First-principles data

compound, case, functional, remark, result
amorphous In-Ga-Zn oxide (In:Ga:Zn = 10:1:1), "In atom (bonded to 6 O; 3.15 Å from the defect) at interstitial H (charge +1; as a hydroxyl; nearest metals In at 2.5 Å, In at 2.7 Å, Zn at 2.7 Å, In at 2.9 Å and In at 3.1 Å)", r2SCAN, "such values missed their lab check, which had only other elements; a learned potential made the glass; the sign means little, as η is near 1", ¹¹⁵In NQCC (C_Q) -188 MHz; ηQ 0.90
non-crystalline In–Ga–Zn oxide with [In]:[Ga]:[Zn] = 4:1:1, "In atom (with a share of the trapped electrons; neighbours O at 2.02, 2.14 and 2.19 Å; nearest metal Ga at 2.77 Å; 2.6 Å from the defect) at interstitial H (charge -1; as a hydroxyl; nearest metals In at 2.6 Å, In at 2.6 Å, Zn at 2.7 Å, In at 2.8 Å and In at 2.8 Å)", LAK on r²SCAN geometries, "such values missed their lab check, which had only other elements; a learned potential made the glass; metals trap two of the electrons, and in HSE06 such forms are almost never as stable as charge +1", ¹¹⁵In NQCC (C_Q) -375 MHz; ηQ 0.62
non-crystalline In–Ga–Zn oxide with [In]:[Ga]:[Zn] = 3:1:2, "In atom (bonded to 6 O; 2.63 Å from the defect) at interstitial H (charge +1; as a hydroxyl; nearest metals Ga at 2.4 Å, In at 2.6 Å, In at 2.6 Å, Zn at 2.7 Å and In at 2.8 Å)", r2SCAN, "such values missed their lab check, which had only other elements; a learned potential made the glass", ¹¹⁵In NQCC (C_Q) -138 MHz; ηQ 0.47
In-Zn-O in the amorphous phase (In:Zn at. ratio 1:1), "In atom (neighbours O at 2.13, 2.16, 2.27 and 2.28 Å; H at 1.79 Å; nearest metal Zn at 3.11 Å; 1.79 Å from the defect) at an O vacancy holding one H (charge +1; as H on metal; the missing O was bonded to 2 In and 1 Zn; nearest metals In at 2.0 Å, Zn at 2.1 Å, In at 2.2 Å, In at 3.1 Å and Zn at 3.7 Å)", r2SCAN, "such values missed their lab check, which had only other elements; a learned potential made the glass", ¹¹⁵In NQCC (C_Q) -193 MHz; ηQ 0.75
amorphous InGaZnO4 (cooled at 270 K/ps), "In atom (bonded to 5 O at 2.04 to 2.25 Å), defect-free, quenched sample 3", HSE06 on r²SCAN geometries, "such values missed their lab check, which had only other elements; a learned potential made the glass", ¹¹⁵In NQCC (C_Q) -224 MHz
In-Ga-O in the amorphous phase (In:Ga at. ratio 1:2), "In atom (bonded to 5 O; 2.71 Å from the defect) at an O vacancy (charge +2; the missing O was bonded to 1 In and 2 Ga; nearest metals Ga at 1.8 Å, Ga at 2.2 Å, In at 2.7 Å, Ga at 3.5 Å and Ga at 3.5 Å)", HSE06 on r²SCAN geometries, "such values missed their lab check, which had only other elements; a learned potential made the glass; includes a lasting rearrangement of the glass", ¹¹⁵In NQCC (C_Q) 363 MHz
non-crystalline In–Ga–Zn oxide with [In]:[Ga]:[Zn] = 2:3:1, "In atom (bonded to 6 O; 3.92 Å from the defect) at an O vacancy (charge 0; the missing O was bonded to 1 In, 1 Ga and 1 Zn; nearest metals Ga at 1.4 Å, Zn at 2.0 Å, In at 2.0 Å, In at 3.3 Å and Zn at 3.4 Å)", HSE06 on r²SCAN geometries, "such values missed their lab check, which had only other elements; a learned potential made the glass", ¹¹⁵In NQCC (C_Q) -233 MHz
In-Ga-O in the amorphous phase (In:Ga at. ratio 3:1), "In atom (bonded to 5 O; to 6 O without the defect; 2.40 Å from the defect) at an O vacancy (charge +2; the missing O was bonded to 3 In; nearest metals In at 2.3 Å, In at 2.4 Å, In at 2.5 Å, In at 2.8 Å and Ga at 3.7 Å)", HSE06 on r²SCAN geometries, "such values missed their lab check, which had only other elements; a learned potential made the glass", ¹¹⁵In NQCC (C_Q) 257 MHz
In-Zn-O in the amorphous phase (In:Zn at. ratio 5:1), "In atom (with a share of the trapped electrons; neighbours O at 2.16, 2.18, 2.26, 2.33 and 2.62 Å; nearest metal In at 2.76 Å; 2.53 Å from the defect) at interstitial H (charge -1; as a hydroxyl; nearest metals In at 2.5 Å, In at 2.6 Å, In at 2.6 Å, In at 2.7 Å and In at 3.0 Å)", r2SCAN, "such values missed their lab check, which had only other elements; a learned potential made the glass; it may ionize in a larger cell; metals trap two of the electrons, and in HSE06 such forms are almost never as stable as charge +1; includes a lasting rearrangement of the glass", ¹¹⁵In NQCC (C_Q) -307 MHz; ηQ 0.38
non-crystalline In–Ga–Zn oxide with [In]:[Ga]:[Zn] = 1:3:2, "In atom (bonded to 5 O at 2.00 to 2.24 Å), defect-free, quenched sample 2", LAK on r²SCAN geometries, "such values missed their lab check, which had only other elements; a learned potential made the glass", ¹¹⁵In NQCC (C_Q) -255 MHz
amorphous-phase In₂O₃, "In atom (bonded to 5 O; 2.54 Å from the defect) at interstitial H (charge +1; as a hydroxyl; nearest metals In at 2.5 Å, In at 2.5 Å, In at 2.7 Å, In at 2.8 Å and In at 2.9 Å)", LAK on r²SCAN geometries, "such values missed their lab check, which had only other elements; a learned potential made the glass", ¹¹⁵In NQCC (C_Q) -107 MHz
non-crystalline In–Ga–Zn oxide with [In]:[Ga]:[Zn] = 3:2:1, "In atom (bonded to 5 O; to 6 O without the defect; 2.44 Å from the defect) at an O vacancy (charge +2; the missing O was bonded to 2 In and 2 Ga; nearest metals In at 2.2 Å, Ga at 2.2 Å, Ga at 2.3 Å, In at 2.4 Å and In at 3.0 Å)", HSE06 on r²SCAN geometries, "such values missed their lab check, which had only other elements; a learned potential made the glass; includes a lasting rearrangement of the glass", ¹¹⁵In NQCC (C_Q) 161 MHz
non-crystalline In–Ga–Zn oxide with [In]:[Ga]:[Zn] = 1:3:6, "In atom (bonded to 5 O; 2.73 Å from the defect) at interstitial H (charge -1; as H on metal; nearest metals Zn at 1.7 Å, In at 1.8 Å, In at 2.7 Å, Zn at 3.3 Å and In at 3.4 Å)", LAK on r²SCAN geometries, "such values missed their lab check, which had only other elements; a learned potential made the glass; usually not the lowest form at this charge", ¹¹⁵In NQCC (C_Q) 188 MHz
In-Ga-O in the amorphous phase (In:Ga at. ratio 1:1), "In atom (bonded to 6 O at 2.06 to 2.30 Å), defect-free, quenched sample 2", r2SCAN, "such values missed their lab check, which had only other elements; a learned potential made the glass", ¹¹⁵In NQCC (C_Q) -204 MHz; ηQ 0.79
non-crystalline In–Ga–Zn oxide with [In]:[Ga]:[Zn] = 4:2:3, "In atom (bonded to 5 O; 3.74 Å from the defect) at an O vacancy holding two H (charge 0; as two H on metals; the missing O was bonded to 3 In; nearest metals In at 1.9 Å, In at 2.2 Å, In at 2.3 Å, Zn at 2.9 Å and Zn at 3.2 Å)", HSE06 on r²SCAN geometries, "such values missed their lab check, which had only other elements; a learned potential made the glass", ¹¹⁵In NQCC (C_Q) 346 MHz
non-crystalline In–Ga–Zn oxide with [In]:[Ga]:[Zn] = 2:1:1, "In atom (bonded to 6 O; to 5 O without the defect; 2.87 Å from the defect) at interstitial H (charge -1; as a hydroxyl; nearest metals In at 2.7 Å, In at 2.8 Å, In at 2.9 Å, Ga at 2.9 Å and Ga at 2.9 Å)", HSE06 on r²SCAN geometries, "such values missed their lab check, which had only other elements; a learned potential made the glass; metals trap two of the electrons, and in HSE06 such forms are almost never as stable as charge +1; includes a lasting rearrangement of the glass; the sign means little, as η is near 1", ¹¹⁵In NQCC (C_Q) -260 MHz